DFT results

With optPBE-vdW, we obtain for Y₂Cr₂CSi₂ in C2/m a density of states within about 0.2 eV of the Fermi level of 0.425 states/eV per atom. Calculations on Y₄RuCu₃ intermetallic in P4/mmm with DFT-LDA yield a density of states within about 0.2 eV of the Fermi level of 0.672 states/eV per atom. Calculations on a (101̄1)-cut slab of Au₄InGa₂ intermetallic (approximately 11 Å thick, indexed in the unit cell of the ordered structure) with DFT (PBEsol) yield a density of states within about 0.2 eV of the Fermi level of 0.330 states/eV per atom. Calculations on the (101̄0) facet of MgLa₃Zn₄ intermetallic in R3̄m (5.8 Å thick layer) with DFT (PBEsol) yield a density of states within about 0.2 eV of the Fermi level of 0.932 states/eV per atom. With r2SCAN meta-GGA, we obtain for the (100) facet of tantalum molybdenum carbide Ta₄MoC₄ in I4/m (3.5 Å thick layer) a density of states within about 0.2 eV of the Fermi level of 0.740 states/eV per atom. Calculations on the (010) facet of Ca₃PdCu intermetallic in P2₁/m (8.3 Å thick layer) with optB88-vdW yield a density of states within about 0.2 eV of the Fermi level of 0.549 states/eV per atom. With HSE06 hybrid DFT, we obtain for a (11-20) film of SrAl (about 9 Å thick, with In for the outermost Al) a density of states within about 0.2 eV of the Fermi level of 0.813 states/eV per atom. Calculations on the (112̄0) facet of hexagonal hafnium diboride (9.4 Å thick layer) with r2SCAN meta-GGA yield a density of states within about 0.2 eV of the Fermi level of 0.434 states/eV per atom.